Simulation summary

compound & space group & case & lab value & functional & remark & result \\
\hline
tetragonal Zn₃Zr₁₂Hf & P4/mmm & neutral zirconium on the zinc site (Zr_Zn) (site 1 of 2), supercell size: 32 atoms & - & SOGGA & - & density of electronic states g(E) within roughly 0.4 eV on either side of the Fermi level 1.169 states/eV per atom \\
RbCrO3Cl & P21/c & neutral O interstitial, 24-atom cell & - & WC & - & calculated widest DOS gap near the Fermi level E_F 2.341 eV; calculated energy gap between occupied and unoccupied states 2.341 eV \\
rhombohedral BaSb₂B₂O₇ & R32 & mercury incorporated on the boron sublattice (Hg_B), 1 in every 6 substituted & - & r2SCAN & - & calculated widest DOS gap near the Fermi level E_F 2.017 eV; calculated energy gap between occupied and unoccupied states 0.564 eV \\
MoSnSe4 & Pmmn & - & - & r²SCAN+rVV10 & - & formation energy from the elements -0.30 eV/atom \\
tetragonal In₅MgSe₈ & I-4m2 & neutral selenium-site vacancy (V_Se) (next to 3 In and 1 Mg), 28-atom supercell, elemental reference states & - & r2SCAN & - & formation enthalpy 2.89 eV \\
Ti3Ni2Si4 & C2/m & Co substituting for Ni, 1 in 8 & - & LDA & doubtful: it includes the strain energy of another functional's geometry & substitution energy E_sub 0.14 eV \\
(1 1 0) tetragonal AuSrAs surface & I4₁md & film 4.6 angstroms in thickness & - & HLE17 & - & ionization energy 4.18 eV \\
tetragonal SnRh₂Y₃ & P4/mmm & - & - & vdW-DF-cx & - & density of electronic states g(E) within roughly 0.2 eV on either side of the Fermi level 0.521 states/eV per atom \\
(1 0 0) orthorhombic TaZrN₃ surface & Pnma & film 11.4 angstroms in thickness & - & HISS+SOC & - & calculated smallest valence-to-conduction band gap at the same k-point 1.526 eV \\
tetragonal Mg₂Pb₁₀Te₅Se₆S & I4mm & - & - & N12 & - & calculated energy band gap 0.25 eV \\
(1 0 1) tetragonal CdS surface & P4₂/mnm & film 10.7 angstroms in thickness & CdS (phase not stated): ionisation energy 7.26 eV (photothreshold) & optB88-vdW & - & ionization energy 6.11 eV \\
Na2LiRh3S6 & R-3 & - & - & HSE06 & - & calculated energy band gap 2.14 eV \\
(1 0 0) orthorhombic FeNb₅ surface & Cmmm & film 9.1 angstroms in thickness & - & PBEsol & - & average nearest-neighbor distance 2.665 Å; distance between the top and bottom atomic planes of the slab 6.941 Å; min. internuclear distance 2.567 Å \\
Ti3RhPt2 & P4/mmm & (110) surface, 8.0 Å film & - & HISS & - & density of electronic states g(E) within roughly 0.2 eV on either side of the Fermi level 0.682 states/eV per atom \\
geikielite (TiMgO₃) & R-3 & gold incorporated on the magnesium sublattice (Au_Mg), 1 in every 8 substituted & undoped TiMgO3 (R-3): band gap 3.7 eV (298 K) & r2SCAN & - & calculated widest DOS gap near the Fermi level E_F 1.351 eV; calculated energy gap between occupied and unoccupied states 0.822 eV \\
GeSi7 & C2/m & - & - & PBEsol & - & density of electronic states g(E) within roughly 0.4 eV on either side of the Fermi level 0.459 states/eV per atom \\